DFT results

Calculations on TiSi2O6 in C222, #21 (-2.4% uniaxial deformation along [010]) with rigid-ion Morse (force field) yield an average volume per atom of 15.4 Å³ per atom. Calculations on Ba2ZrTiO6 in P4/mmm (at 16 GPa) with PBE+U yield an average volume per atom of 13.0 Å³ per atom. Calculations on InGa3N4 in Cm, #8 with MACE-MPA-0 (machine-learned potential) yield an average volume per atom of 12.6 Å³ per atom. Calculations on NbFeSb in F-43m with WC yield an average volume per atom of 17.3 Å³ per atom.